DFT results

Compound  Case  Theory  Remark  Core-level Zn 2p3/2 binding-energy shift (relative to the substrate's own line) [eV]
(0001)-oriented wurtzite-phase ZnO, surface-hydroxylated to 5.6 bridging OH groups/nm²  surface Zn atom (bonded to 4 O; 1.1 Å below the adsorbate-free surface's top heavy atom; one of 3 alike) beside reacted AlCl3 (split into AlCl2 (on O and Zn) and Cl (on Zn)), θ = 0.92 nm⁻²  PBEsol ΔSCF on r2SCAN+rVV10 geometries  its lab check passed, but had no case like this; the slab has an unscreened polarization field; the slab's own field lowers the top's lines by roughly 0.2 eV against the substrate's; other products may be lower  0.37